Calculated properties

Ge2MoO6 (C2/c) by r²SCAN+U => G 50 GPa, modulus of elasticity 125 GPa
HgZnS2 (Pna21) by r²SCAN+rVV10 => G 23 GPa, modulus of elasticity 61 GPa
Sc3WO6 (Ia-3) by r²SCAN+U => G 74 GPa, modulus of elasticity 196 GPa
Ti4MnInGaAl (Pmmm) by r2SCAN => G 42.3 GPa, modulus of elasticity 112 GPa